Computed values

C7H4Cu2N6 [#19] was studied in r²SCAN+rVV10, where its average atomic basin volume of copper from Bader analysis equals 15.5 Å3, its average atomic basin volume of carbon from Bader analysis equals 9.8 Å3, its average atomic basin volume of nitrogen from Bader analysis equals 13.0 Å3 and its average atomic basin volume of hydrogen from Bader analysis equals 5.9 Å3.

Within r²SCAN, Sc2InP [R-3m] is found to have an average atomic basin volume of scandium from Bader analysis of 12.1 Å3, an average atomic basin volume of indium from Bader analysis of 36.5 Å3 and an average atomic basin volume of phosphorus from Bader analysis of 27.1 Å3.

clinopyroxene MnGeO3 was studied in r²SCAN+U, where its average atomic basin volume of manganese from Bader analysis equals 10.0 Å3, its average atomic basin volume of germanium from Bader analysis equals 8.0 Å3 and its average atomic basin volume of oxygen from Bader analysis equals 13.9 Å3.

Within r²SCAN+rVV10, La2MgAs2 [#127] is found to have an average atomic basin volume of lanthanum from Bader analysis of 23.2 Å3, an average atomic basin volume of magnesium from Bader analysis of 16.8 Å3 and an average atomic basin volume of arsenic from Bader analysis of 33.0 Å3.

Within r²SCAN, LaInO3 [P63/mmc] is found to have an average atomic basin volume of lanthanum from Bader analysis of 18.3 Å3, an average atomic basin volume of indium from Bader analysis of 14.4 Å3 and an average atomic basin volume of oxygen from Bader analysis of 15.3 Å3.

Hf2ZrNi2Pd2P4 [#6] was studied in r²SCAN, where its average atomic basin volume of hafnium from Bader analysis equals 13.1 Å3, its average atomic basin volume of zirconium from Bader analysis equals 12.8 Å3, its average atomic basin volume of nickel from Bader analysis equals 11.9 Å3, its average atomic basin volume of palladium from Bader analysis equals 17.3 Å3 and its average atomic basin volume of phosphorus from Bader analysis equals 18.6 Å3.

ZrNb2 [#139] was studied in r²SCAN, where its average atomic basin volume of zirconium from Bader analysis equals 17.6 Å3 and its average atomic basin volume of niobium from Bader analysis equals 20.8 Å3.

Within r²SCAN, Tl3Ca2SbO6 [#12] is found to have an average atomic basin volume of thallium from Bader analysis of 24.6 Å3, an average atomic basin volume of calcium from Bader analysis of 12.0 Å3, an average atomic basin volume of antimony from Bader analysis of 9.4 Å3 and an average atomic basin volume of oxygen from Bader analysis of 14.3 Å3.

Within r²SCAN, SrPt3Ge2 [P6/mmm] is found to have an average atomic basin volume of strontium from Bader analysis of 17.9 Å3, an average atomic basin volume of platinum from Bader analysis of 21.9 Å3 and an average atomic basin volume of germanium from Bader analysis of 14.2 Å3.

Be2MnF6 [#15] was studied in r²SCAN+U, where its average atomic basin volume of beryllium from Bader analysis equals 1.3 Å3, its average atomic basin volume of manganese from Bader analysis equals 10.4 Å3 and its average atomic basin volume of fluorine from Bader analysis equals 15.1 Å3.

Within r²SCAN, Li3CrPu2S6 [C2/m] is found to have an average atomic basin volume of lithium from Bader analysis of 3.9 Å3, an average atomic basin volume of chromium from Bader analysis of 10.3 Å3, an average atomic basin volume of plutonium from Bader analysis of 19.9 Å3 and an average atomic basin volume of sulfur from Bader analysis of 29.3 Å3.

Ca2Ir3As4 [#69] was studied in r²SCAN, where its average atomic basin volume of calcium from Bader analysis equals 13.8 Å3, its average atomic basin volume of iridium from Bader analysis equals 20.1 Å3 and its average atomic basin volume of arsenic from Bader analysis equals 22.2 Å3.

Within r²SCAN, Ac3MoN5 [I4/mcm] is found to have an average atomic basin volume of actinium from Bader analysis of 21.9 Å3, an average atomic basin volume of molybdenum from Bader analysis of 11.3 Å3 and an average atomic basin volume of nitrogen from Bader analysis of 15.6 Å3.

Within r²SCAN, Sc2CuZn [#123] is found to have an average atomic basin volume of scandium from Bader analysis of 11.9 Å3, an average atomic basin volume of copper from Bader analysis of 23.1 Å3 and an average atomic basin volume of zinc from Bader analysis of 24.0 Å3.

Within r²SCAN, HfIr2Si2 [P4/nmm] is found to have an average atomic basin volume of hafnium from Bader analysis of 13.9 Å3, an average atomic basin volume of iridium from Bader analysis of 23.1 Å3 and an average atomic basin volume of silicon from Bader analysis of 8.9 Å3.

Ga2O(PO4) [#2] was studied in r²SCAN, where its average atomic basin volume of gallium from Bader analysis equals 9.6 Å3, its average atomic basin volume of phosphorus from Bader analysis equals 2.7 Å3 and its average atomic basin volume of oxygen from Bader analysis equals 12.6 Å3.

Within r²SCAN, Pd2Pt3Cu2 [C2/m] is found to have an average atomic basin volume of palladium from Bader analysis of 14.9 Å3, an average atomic basin volume of platinum from Bader analysis of 16.1 Å3 and an average atomic basin volume of copper from Bader analysis of 10.7 Å3.

MgInIO6 [#163] was studied in r²SCAN, where its average atomic basin volume of magnesium from Bader analysis equals 5.2 Å3, its average atomic basin volume of indium from Bader analysis equals 11.5 Å3, its average atomic basin volume of iodine from Bader analysis equals 8.3 Å3 and its average atomic basin volume of oxygen from Bader analysis equals 13.6 Å3.

Within r²SCAN, Ca2Pt2Ga [#71] is found to have an average atomic basin volume of calcium from Bader analysis of 13.8 Å3, an average atomic basin volume of platinum from Bader analysis of 29.1 Å3 and an average atomic basin volume of gallium from Bader analysis of 19.7 Å3.

AuSbCl6 [#2] was studied in r²SCAN+rVV10, where its average atomic basin volume of gold from Bader analysis equals 24.9 Å3, its average atomic basin volume of antimony from Bader analysis equals 12.9 Å3 and its average atomic basin volume of chlorine from Bader analysis equals 29.2 Å3.

Within r²SCAN, V3B4 [Immm] is found to have an average atomic basin volume of vanadium from Bader analysis of 8.6 Å3 and an average atomic basin volume of boron from Bader analysis of 8.3 Å3.

Ir2Cd3H12 [#1] was studied in r²SCAN, where its average atomic basin volume of iridium from Bader analysis equals 18.1 Å3, its average atomic basin volume of cadmium from Bader analysis equals 17.8 Å3 and its average atomic basin volume of hydrogen from Bader analysis equals 6.9 Å3.

Within r²SCAN, Ti4MnRh5 [#123] is found to have an average atomic basin volume of titanium from Bader analysis of 9.4 Å3, an average atomic basin volume of manganese from Bader analysis of 11.3 Å3 and an average atomic basin volume of rhodium from Bader analysis of 19.5 Å3.

Within r²SCAN, Ce3NS3 [#62] is found to have an average atomic basin volume of cerium from Bader analysis of 20.3 Å3, an average atomic basin volume of nitrogen from Bader analysis of 15.5 Å3 and an average atomic basin volume of sulfur from Bader analysis of 28.8 Å3.

Within r²SCAN, Sr3In3Sn [#12] is found to have an average atomic basin volume of strontium from Bader analysis of 23.1 Å3, an average atomic basin volume of indium from Bader analysis of 42.5 Å3 and an average atomic basin volume of tin from Bader analysis of 38.5 Å3.

Within r²SCAN, Sc6BiP2S3 [#12] is found to have an average atomic basin volume of scandium from Bader analysis of 11.1 Å3, an average atomic basin volume of bismuth from Bader analysis of 34.2 Å3, an average atomic basin volume of phosphorus from Bader analysis of 27.8 Å3 and an average atomic basin volume of sulfur from Bader analysis of 26.5 Å3.

Within r²SCAN, Mg2Co5InB2 [#127] is found to have an average atomic basin volume of magnesium from Bader analysis of 5.2 Å3, an average atomic basin volume of cobalt from Bader analysis of 14.0 Å3, an average atomic basin volume of indium from Bader analysis of 17.1 Å3 and an average atomic basin volume of boron from Bader analysis of 8.7 Å3.

Within r²SCAN, Co6Pt12Cu [#148] is found to have an average atomic basin volume of cobalt from Bader analysis of 10.0 Å3, an average atomic basin volume of platinum from Bader analysis of 16.3 Å3 and an average atomic basin volume of copper from Bader analysis of 10.1 Å3.

Ca3N4 [C2/m] was studied in r²SCAN, where its average atomic basin volume of calcium from Bader analysis equals 12.9 Å3 and its average atomic basin volume of nitrogen from Bader analysis equals 17.3 Å3.

Within r²SCAN, K2HfTiO5 [#36] is found to have an average atomic basin volume of potassium from Bader analysis of 19.0 Å3, an average atomic basin volume of hafnium from Bader analysis of 10.6 Å3, an average atomic basin volume of titanium from Bader analysis of 7.7 Å3 and an average atomic basin volume of oxygen from Bader analysis of 16.0 Å3.

Within r²SCAN, Ba2SrMoO6 [Fm-3m] is found to have an average atomic basin volume of barium from Bader analysis of 24.5 Å3, an average atomic basin volume of strontium from Bader analysis of 14.8 Å3, an average atomic basin volume of molybdenum from Bader analysis of 8.2 Å3 and an average atomic basin volume of oxygen from Bader analysis of 14.5 Å3.

Within r²SCAN, Y2Pt4AlSi3 [#115] is found to have an average atomic basin volume of yttrium from Bader analysis of 14.9 Å3, an average atomic basin volume of platinum from Bader analysis of 25.3 Å3, an average atomic basin volume of aluminum from Bader analysis of 6.0 Å3 and an average atomic basin volume of silicon from Bader analysis of 12.3 Å3.